We ran r²SCAN on B20 manganese monogermanide and found that its stabilization energy of the lowest collinear or noncollinear state relative to the ferromagnet is 19 meV per magnetic atom.